r²SCAN+rVV10 run on fluorinated w-ZnO(10-10) (11.9 F/nm²), ligand transfer F* + SiF2Cl2 → Cl* + SiF3Cl, which hands Cl to a top Zn atom (originally bonded to 4 F and 1 O), 1.34 nm² surface cell (remark: the surface is metastable, as it has a lower form) finished: Cl-Zn distance at the transition state (a bond that the reaction forms) = 2.35 Å, Si-F distance at the transition state (a bond that the reaction forms) = 1.73 Å, Si-Cl distance at the transition state (a bond that the reaction breaks) = 2.38 Å, F-Zn distance at the transition state (a bond that the reaction breaks) = 2.40 Å, lower bound on the transition state's imaginary frequency = 94 cm-1
HISS run on anatase TiO2, Al atom occupying a Ti lattice site, spin magnetic moments of 2 and 1 μB in charge states +1 and 0, respectively (remark: the same atoms are lower as another defect; the host also self-traps holes; such values missed their lab check) finished: vertical photoionization energy (hole release from charge +1) = 2.83 eV
r²SCAN+rVV10 run on amorphous InGaZnO4 with 6.9 × 10¹⁴ OH groups/cm², reaction O-H* + ZrCl4 → O-ZrCl3* + HCl (first ligand exchange), 1.16 nm² supercell (remark: this method missed its lab check on barriers; a higher saddle may lie on the way; one patch of a glass that a learned potential made; other bonds change too) finished: activation barrier (from the adsorbed state) = 1.36 eV, transition-state energy (relative to the separated reactants) = -1.60 eV, reverse barrier (from the adsorbed products) = 0.07 eV, overall barrier (largest rise from any state to a later one, desorption included) = 1.63 eV
r²SCAN+rVV10 run on hydroxylated α-phase Al2O3(0001) at 15.3 bridging OH per nm², reaction O-H* + Cu(hfac)(vtms) → O-Cu(vtms)* + Hhfac (first ligand exchange; vtms = vinyltrimethylsilane), 1.37 nm² supercell (remark: not checked against measurements) finished: adsorption energy before reaction (negative if bound) = -1.56 eV, reaction energy (from the separated reactants to the separated products) = 0.69 eV, reaction energy (from the separated reactants to the separated products, at the best site found) = 0.39 eV, reaction energy (from the separated reactants to the adsorbed products, before desorption) = -0.15 eV, desorption energy of the gaseous product = 0.84 eV
r2SCAN run on amorphous mixed oxide of indium, gallium and zinc in the atomic proportions 3:1:2, H atom (of a hydroxyl; nearest O at 0.972 and 2.14 Å; its O has Zn at 1.95 Å (which has 4 O), In at 2.26 Å (5 O), In at 2.47 Å (7 O)) at interstitial H (charge -1; as a hydroxyl; nearest metals Zn at 2.6 Å, In at 2.8 Å, Ga at 2.8 Å, In at 2.8 Å and Zn at 2.9 Å) (remark: such values missed their lab check, which had only other elements; a learned potential made the glass; it may ionize in a larger cell; metals trap two of the electrons, and in HSE06 such forms are almost never as stable as charge +1) finished: quadrupole coupling C_Q of ²H = 0.274 MHz, field-gradient asymmetry η = 0.02
PBEsol run on Al [Fm-3m], random substitution of aluminum by silver, concentration of 5.8 per 100 host sites finished: density = 3.24 g/cm³, volume change from the perfect crystal with as many sites (uncertain by 0.5 points or more) = 0.1 %
transition-state theory on RPBE//r²SCAN+rVV10 run on amorphous HfF4, ligand transfer F* + Ga(CH3)3 → CH3* + GaF(CH3)2, which hands CH3 to a top Hf atom (originally bonded to 6 F), 1.39 nm² surface cell (remark: r2SCAN+rVV10 missed its lab check on barriers; a higher saddle may lie on the way; one site of one small amorphous model; the products lie above the transition state) finished: log10 of the rate of crossing the barrier in s⁻¹ (from the gas at 1 Torr, per free site, 250 °C) = -4.4, log10 of the rate of crossing the barrier in s⁻¹ (from the gas at 1 Torr, per free site, 350 °C) = -3.8
HSE06 run on Si-site vacancy close to the interface of a HfO2/SiO2 bilayer on Si(001), 7.2 Å inside the Si from Si/SiO2 interface 1 (top (001) face of Si), site with 4 bonds to Si (remark: one site in one model) finished: net spin moment (charge state -2) = 0.00 μB, shortest distance across the vacancy, Si-Si (charge state -2) = 2.61 Å
rev-vdW-DF2 run on elementary step (CH3)3CNH2* → CH3C(CH2)(CH3)NH2* + H* on F-covered Ru(0001) with 11.8 preadsorbed F atoms per nm², surface cell area 1.02 nm² (remark: this method missed its lab check on clean surfaces' barriers; the barrier may be too high, as the path starts above the reactants' lowest state) finished: activation barrier from the adsorbed reactant = 1.34 eV, energy of the transition state less that on the clean surface, both relative to the gas = 0.29 eV
DD-PBE0 on HSE06 geometries run on C-type Y2O3, complex of an O self-interstitial and an O self-interstitial, charge +1, spin 1/2, about C1 symmetry, nucleus: O with 4 Y at 2.27 to 2.32 Å, 2.68 Å from the atom with the most spin finished: isotropic ¹⁷O hyperfine coupling a = -2.86 MHz, axial ¹⁷O hyperfine coupling b (A∥ = a + 2b) = -4.59 MHz, quadrupole coupling eQVzz/h of ¹⁷O = -0.79 MHz, net spin on the atom (in its Voronoi cell) = 0.024 electrons
DD-r²SCAN run on diamond cubic Si, complex of a substitutional B atom and a substitutional Al atom, spin magnetic moments of 0 and 1 μB in charge states 0 and -1, respectively (remark: such values missed their lab check) finished: emission width at 0 K (electron capture at charge 0) = 0.12 eV
PBE0-D3(BJ)/SMD//B3LYP-D4 run on Ge-Ge bond cleavage in GeH2(GeH3)-GeH3 (a cluster model of germanium) by HF2⁻ in aqueous solution, no added explicit waters, c(etchant) = 1 mol dm⁻³, adduct-free direct pathway (remark: this method missed its lab check; with so few waters the barrier may be far off; ωB97M-V's barriers for Ge and SiGe are far above those from measured etch rates) finished: Gibbs energy barrier at 25 °C (largest rise from the reactants or any minimum reached first) = 135.7 kJ/mol, log10 of the Eyring rate per bond in s⁻¹ (25 °C, 1 mol/L of etchant) = -11.0
r2SCAN run on P at the Ir(111)/TaN(0001) coincidence interface with N-terminated WC-type TaN, area per solute 1.02 nm², supercell with 16:13 surface cells, rotation angle 13.9°, in-plane strains in TaN of 2.7% and 2.7% (remark: not checked against measurements; an idealized interface, with no sites tried inside the TaN; the fracture surfaces are metastable) finished: free-surface segregation energy from a substitutional site in bulk Ir (negative if bound) (solute on the TaN fracture surface) = -2.35 eV
PBEsol run on polar Pca2₁ HfO2 containing Eu on 6.25% of cation sites together with compensating O-site vacancies on 1.56% of O sites, σ = 0, Hf30Eu2O63 SQS (one configuration), homogeneous P reversal through Pbcm, O anions traversing the metal planes (remark: the same calculation in r2SCAN+rVV10 missed its lab check; real films switch at far lower fields) finished: intrinsic coercive field from the path's steepest slope (forward) = 18.2 MV/cm, intrinsic coercive field from the path's steepest slope (backward) = 18.3 MV/cm
ωB97M-V with measured sublimation enthalpies and rev-vdW-DF2's formation energy of the solid run on the reaction 5 Ti(N(CH3)2)2Cl2(g) + 11 Si2Cl6(g) → Ti5Si3(s) + 19 SiCl4(g) + 10 CH3NCH2(g) + 5 H2(g) (remark: this method missed its lab check) finished: reaction enthalpy at 298 K = 8.88 eV
rev-vdW-DF2 run on the reaction Ni(CH2CHCH2)(Cp)* + H* → Ni(Cp)* + CH3CHCH2* on Al/Ni-terminated NiAl(110) precovered with 10.7 H per nm², 0.94 nm² cell (remark: this method missed its lab check on clean surfaces' barriers; the path may rise further; only an estimate, as no saddle converged) finished: activation barrier from the separately adsorbed reactants = 0.28 eV
LAK on r²SCAN geometries run on amorphous Ga2O3, O atom (bonded to 4 Ga; to 3 Ga without the defect; 2.59 Å from the defect) at an O vacancy holding two H (charge 0; as two H on metals; the missing O was bonded to 3 Ga; nearest metals Ga at 1.8 Å, Ga at 1.9 Å, Ga at 2.0 Å, Ga at 2.8 Å and Ga at 3.2 Å) (remark: such values missed their lab check; a learned potential made the glass) finished: quadrupole coupling C_Q of ¹⁷O = -3.87 MHz
HSE06 on r²SCAN geometries run on amorphous InZnO_x (In/Zn = 1/3), O atom (bonded to 2 In and 2 Zn; 3.76 Å from the defect) at interstitial H (charge +1; as a hydroxyl; nearest metals Zn at 2.4 Å, Zn at 2.5 Å, In at 2.6 Å, In at 2.7 Å and In at 2.7 Å) (remark: such values missed their lab check; a learned potential made the glass) finished: quadrupole coupling C_Q of ¹⁷O = 2.65 MHz
RPBE//rev-vdW-DF2 run on the reaction Al(CH3)2Cl* → Al(CH3)2* + Cl* on Al-terminated Al3Ta(110) precovered with 5.7 I per nm², 1.4 nm² cell (remark: the layer rearranges into a higher form than its reference, and a lower one may exist) finished: activation barrier from the adsorbed reactant = 0.66 eV
r²SCAN+rVV10 run on SnO2(110) (rutile, P4_2/mnm, clean surface), etch step SOCl2(g) → Cl (on 1 Sn) + SOCl (on 1 O and 1 Sn) (SOCl2 breaking its S-Cl bond), 1.29 nm² surface cell (remark: sensitive to the slab's thickness; charges from the smooth valence density) finished: total Bader charge of the atoms that came from the gas (with the products adsorbed) = 0.10 e
PBEsol on HSE06 geometries run on HfSiO4 [I4_1/amd], complex of a vacancy on the O sublattice and a B atom occupying a Si lattice site, charge +2, spin 1/2, about Cs symmetry, nucleus: O with 1 B at 1.41 Å and 1 Hf at 2.25 Å, with the most spin finished: isotropic ¹⁷O hyperfine coupling a = -22.4 MHz, axial ¹⁷O hyperfine coupling b (A∥ = a + 2b) = -74.0 MHz, quadrupole coupling eQVzz/h of ¹⁷O = -3.81 MHz, net spin on the atom (in its Voronoi cell) = 0.477 electrons
RPBE//rev-vdW-DF2 run on reaction MoO2(acac)2* → MoO2(CH3C(O)CC(CH3)O)(acac)* + H* on Mo(110) precovered with 4.6 H per nm², 1.75 nm² cell, acac: acetylacetonate finished: energy of the transition state relative to the gas-phase reactant = -1.83 eV, energy of the transition state less that on the clean surface, both relative to the gas = 0.21 eV
r2SCAN run on Nb2N [P-31m], vacancy-mediated migration of K, on the Nb sublattice, in a pair with one Nb vacancy finished: Bader charge of K (at the transition state) = 0.55 e, magnetic moment of K (at the transition state) = 0 μB, relaxation volume (at the transition state) = 7.0 Å³, shortest K-N distance (at the transition state) = 2.35 Å, shortest K-Nb distance (at the transition state) = 2.98 Å
r²SCAN on r²SCAN+rVV10 geometries run on a-Si2N2O, reaction Si-O + H2S → Si-SH + H-O of one molecule with one Si-O bond, representative scissile bond of 1.64 Å, attacked Si center bearing 1 O and 3 N, departing O 2-fold coordinated by Si with a bond angle of 133° (remark: not checked against measurements; a learned potential made the glass; other bonds change too) finished: energy of the molecule beside the bond before it reacts (relative to the free gas and the empty glass) = 2.06 eV